anatase TiO₂(001) with 10.9 HCl per nm² adsorbed on the clean surface, cell area 1.28 nm²
functional: r²SCAN+rVV10
remark: a rebuilt layer, which a real surface needn't reach; from a provisional projection; the starting surface has a lower form
pre-modification ⟨ICOHP(O–Ti)⟩ over unbroken backbonds of outward-displaced surface O coordinated by 2 added H: -5.30 eV
ICOHP on the modified surface averaged over the intact backbonds to Ti neighbors of a raised surface O bearing 2 added H: -2.45 eV